Computed values

BaZrV2O8 [P-3m1] / PET-OMat-S (machine-learned potential) / elastic tensor component C44 27.22 GPa / VRH Poisson's ratio 0.311 / longitudinal sound velocity vl (polycrystalline) 5.218 km s⁻¹ / S-wave velocity of the polycrystalline material 2.730 km s⁻¹ / Debye temperature ΘD from the average sound velocity 350.5 K
LaSc₂Ga₂N₅ [#166] / PET-OMAD-S (machine-learned potential) / elastic tensor component C44 46.73 GPa / VRH Poisson's ratio 0.343 / longitudinal sound velocity vl (polycrystalline) 6.701 km s⁻¹ / S-wave velocity of the polycrystalline material 3.275 km s⁻¹ / Debye temperature ΘD from the average sound velocity 483.9 K
RbLiCdS₂ [#156] / PET-MAD-S 1.6 (machine-learned potential) / elastic tensor component C44 21.49 GPa / VRH Poisson's ratio 0.263 / longitudinal sound velocity vl (polycrystalline) 4.119 km s⁻¹ / S-wave velocity of the polycrystalline material 2.337 km s⁻¹ / Debye temperature ΘD from the average sound velocity 265.9 K
ScNb₂Al₄ [#139] / SevenNet-0 (machine-learned potential) / elastic tensor component C44 21.40 GPa / VRH Poisson's ratio 0.390 / longitudinal sound velocity vl (polycrystalline) 5.764 km s⁻¹ / S-wave velocity of the polycrystalline material 2.452 km s⁻¹ / Debye temperature ΘD from the average sound velocity 314.4 K
Sr₃Ti₂ZrO₉ [#164] / rigid-ion Morse (force field) / elastic tensor component C44 88.11 GPa / VRH Poisson's ratio 0.270 / longitudinal sound velocity vl (polycrystalline) 7.557 km s⁻¹ / S-wave velocity of the polycrystalline material 4.241 km s⁻¹ / Debye temperature ΘD from the average sound velocity 600.7 K
MgCdHg₂Te₄ [#121] / PET-OMAD-S (machine-learned potential) / elastic tensor component C44 14.63 GPa / VRH Poisson's ratio 0.383 / longitudinal sound velocity vl (polycrystalline) 2.802 km s⁻¹ / S-wave velocity of the polycrystalline material 1.220 km s⁻¹ / Debye temperature ΘD from the average sound velocity 126.4 K
Ba₃FeNb₂O₉ [#164] / MACE-MPA-0 (machine-learned potential) / elastic tensor component C44 17.30 GPa / VRH Poisson's ratio 0.415 / longitudinal sound velocity vl (polycrystalline) 4.885 km s⁻¹ / S-wave velocity of the polycrystalline material 1.859 km s⁻¹ / Debye temperature ΘD from the average sound velocity 257.3 K
SrRuIrGa2 [I-4m2] / PET-OMat-S (machine-learned potential) / elastic tensor component C44 16.15 GPa / VRH Poisson's ratio 0.342 / longitudinal sound velocity vl (polycrystalline) 3.381 km s⁻¹ / S-wave velocity of the polycrystalline material 1.658 km s⁻¹ / Debye temperature ΘD from the average sound velocity 205.2 K
LiInS2 [P-4m2] / PET-OMat-S (machine-learned potential) / elastic tensor component C44 21.29 GPa / VRH Poisson's ratio 0.305 / longitudinal sound velocity vl (polycrystalline) 4.343 km s⁻¹ / S-wave velocity of the polycrystalline material 2.300 km s⁻¹ / Debye temperature ΘD from the average sound velocity 268.4 K
Zr₂SnSe₃Te₃ [#156] / r2SCAN+rVV10 / elastic tensor component C44 7.36 GPa / VRH Poisson's ratio 0.263
Ca₂MgSi₃ [#166] / PET-MAD-S 1.6 (machine-learned potential) / elastic tensor component C44 39.71 GPa / VRH Poisson's ratio 0.234 / longitudinal sound velocity vl (polycrystalline) 6.357 km s⁻¹ / S-wave velocity of the polycrystalline material 3.745 km s⁻¹ / Debye temperature ΘD from the average sound velocity 456.1 K
ZrNbCO [#123] / MACE-MPA-0 (machine-learned potential) / elastic tensor component C44 49.90 GPa / VRH Poisson's ratio 0.361 / longitudinal sound velocity vl (polycrystalline) 7.446 km s⁻¹ / S-wave velocity of the polycrystalline material 3.473 km s⁻¹ / Debye temperature ΘD from the average sound velocity 512.5 K
Ni2Al2Ge [P-3m1] / MACE-MPA-0 (machine-learned potential) / elastic tensor component C44 80.79 GPa / VRH Poisson's ratio 0.276 / longitudinal sound velocity vl (polycrystalline) 6.407 km s⁻¹ / S-wave velocity of the polycrystalline material 3.566 km s⁻¹ / Debye temperature ΘD from the average sound velocity 492.9 K
Ta₃MoN₂ [#156] / PET-OMat-S (machine-learned potential) / elastic tensor component C44 40.45 GPa / VRH Poisson's ratio 0.380 / longitudinal sound velocity vl (polycrystalline) 4.929 km s⁻¹ / S-wave velocity of the polycrystalline material 2.169 km s⁻¹ / Debye temperature ΘD from the average sound velocity 307.9 K
Cu₂ZnI₄ [#121] / PET-MAD-S 1.6 (machine-learned potential) / elastic tensor component C44 18.62 GPa / VRH Poisson's ratio 0.279 / longitudinal sound velocity vl (polycrystalline) 2.759 km s⁻¹ / S-wave velocity of the polycrystalline material 1.528 km s⁻¹ / Debye temperature ΘD from the average sound velocity 161.3 K
In₂Ga₃PAs₄ [#160] / PBEsol / elastic tensor component C44 31.58 GPa / VRH Poisson's ratio 0.268 / Vickers hardness predicted by an empirical model 5.353 GPa / longitudinal sound velocity vl (polycrystalline) 4.610 km s⁻¹ / S-wave velocity of the polycrystalline material 2.596 km s⁻¹ / Debye temperature ΘD from the average sound velocity 296.9 K
Ti₂Pt₂GeSi [#115] / PET-OMAD-S (machine-learned potential) / elastic tensor component C44 82.46 GPa / VRH Poisson's ratio 0.327 / longitudinal sound velocity vl (polycrystalline) 5.099 km s⁻¹ / S-wave velocity of the polycrystalline material 2.586 km s⁻¹ / Debye temperature ΘD from the average sound velocity 336.1 K
Ba₂Zn₂PSbF₂ [#99] / PBEsol / elastic tensor component C44 28.08 GPa / VRH Poisson's ratio 0.291 / longitudinal sound velocity vl (polycrystalline) 3.910 km s⁻¹ / S-wave velocity of the polycrystalline material 2.124 km s⁻¹ / Debye temperature ΘD from the average sound velocity 253.9 K
Ag₂CuPSe₄ [#82] / PET-MAD-S 1.6 (machine-learned potential) / elastic tensor component C44 15.91 GPa / VRH Poisson's ratio 0.391 / longitudinal sound velocity vl (polycrystalline) 3.617 km s⁻¹ / S-wave velocity of the polycrystalline material 1.534 km s⁻¹ / Debye temperature ΘD from the average sound velocity 180.5 K
SrZnO₂ [#166] / SevenNet-0 (machine-learned potential) / elastic tensor component C44 5.43 GPa / VRH Poisson's ratio 0.371
LiGaSe₂ [#115] / PET-MAD-S 1.6+D3(BJ) (machine-learned potential) / elastic tensor component C44 20.92 GPa / VRH Poisson's ratio 0.294 / longitudinal sound velocity vl (polycrystalline) 4.007 km s⁻¹ / S-wave velocity of the polycrystalline material 2.165 km s⁻¹ / Debye temperature ΘD from the average sound velocity 254.5 K
TaAuZn₂ [#225] / PBEsol / elastic tensor component C44 39.39 GPa / Drude ħω_p (rms average over x, y and z) 3.909 eV / ρ0λ averaged over transport directions 13.98 10⁻¹⁶ Ω m² / VRH Poisson's ratio 0.411 / longitudinal sound velocity vl (polycrystalline) 3.824 km s⁻¹ / S-wave velocity of the polycrystalline material 1.489 km s⁻¹
Hg₂SSe [#122] / LDA / elastic tensor component C44 23.87 GPa / VRH Poisson's ratio 0.386 / longitudinal sound velocity vl (polycrystalline) 3.194 km s⁻¹ / S-wave velocity of the polycrystalline material 1.378 km s⁻¹ / Debye temperature ΘD from the average sound velocity 155.9 K
Cs₃FBr₂ [#164] / SevenNet-0 (machine-learned potential) / elastic tensor component C44 7.94 GPa / VRH Poisson's ratio 0.366 / longitudinal sound velocity vl (polycrystalline) 2.470 km s⁻¹ / S-wave velocity of the polycrystalline material 1.134 km s⁻¹ / Debye temperature ΘD from the average sound velocity 109.5 K